Calculated properties

The (101) surface of BIr4Mg2Sc2 (I4/mmm) (9.4 Å film) was studied in optB88-vdW, where its work function equals 4.31 eV.

Within BEEF-vdW, the (010) surface of S6Sc5Y (C2/m) (16.5 Å film) is found to have a work function of 3.30 eV.

A (100)-oriented film of Au5Ba2Ga (about 10 Å thick (on the ordered crystal's own axes)) was studied in TM, where its work function equals 3.76 eV.

Within PBEsol+SOC, a (0001)-oriented film of MoRu2 (about 13 Å thick, with Fe for the outermost Ru) is found to have a work function of 4.47 eV.

Within DFT (r2SCAN), the (110) surface of BaPdCuGa2 (P4/nmm) (6.5 Å film) is found to have a work function of 3.04 eV.

Within AM05, the (001) surface of Au2Cu (I4/mmm) (5.5 Å film) is found to have a work function of 4.88 eV.

A (10-10)-oriented film of Pd6SiSn2 (about 12 Å thick (on the ordered crystal's own axes), with Ag for the outermost Pd) was studied in HISS+SOC, where its work function equals 4.46 eV.

Within DFT (r2SCAN), the (001) surface of Hf3InTi (Cmcm) (8.7 Å film) is found to have a work function of 3.99 eV.

The (110) surface of Cu5La4Y (P4/mmm) (10.0 Å film) was studied in hybrid DFT (HSE06), where its work function equals 2.86 eV.

The (001) surface of HfSnZr (Pnma) (13.6 Å film) was studied in DFT (PBEsol), where its work function equals 3.34 eV.

As_O in a sheet of GeO (6.25% As) was studied in MGGAC, where its work function equals 5.53 eV.

The (100) surface of HfPV2 (Cmcm) (8.3 Å film) was studied in hybrid DFT (HSE06), where its work function equals 3.43 eV.

The (110) surface of Ca2SrZn3 (P4/mmm) (10.4 Å film) was studied in hybrid DFT (HSE06), where its work function equals 3.00 eV.

The (100) surface of N3Ti4 (I4/mmm) (4.2 Å film) was studied in DFT (PBEsol), where its work function equals 3.02 eV.

The (10-11) surface of N4Sc3Zr2 (R-3m) (11.0 Å film) was studied in DFT (r2SCAN), where its work function equals 3.65 eV.

Within DFT (PBEsol), the (10-10) surface of AgCu2GaSc4 (R-3m) (5.4 Å film) is found to have a work function of 3.56 eV.

The (0001) surface of Cu2Mg4Zn (R-3m) (14.1 Å film) was studied in HSEsol, where its work function equals 3.41 eV.

The (10-10) surface of Al3RhSc3Si2 (P-62m) (11.4 Å film) was studied in vdW-DF3-opt2, where its work function equals 3.64 eV.

Within DFT (PBEsol), a (010)-oriented film of Ca2PPt (about 9 Å thick (on the ordered crystal's own axes)) is found to have a work function of 2.94 eV.

Within optB86b-vdW, the (010) surface of AlO4W (Cmmm) (13.3 Å film) is found to have a work function of 5.31 eV.

The (110) surface of MgHfZrZn (P4mm) (6.5 Å film) was studied in DFT (PBEsol), where its work function equals 3.70 eV.

The (100) surface of AgMg6Rh (I4/mmm) (11.4 Å film) was studied in DFT (r2SCAN), where its work function equals 3.98 eV.

The (101) surface of AsBaSc (P4/nmm) (15.9 Å film) was studied in BEEF-vdW, where its work function equals 2.54 eV.

The (10-10) surface of InZr3 (P63/mmc) (10.8 Å film) was studied in r²SCAN+D3(BJ)-ATM, where its work function equals 3.31 eV.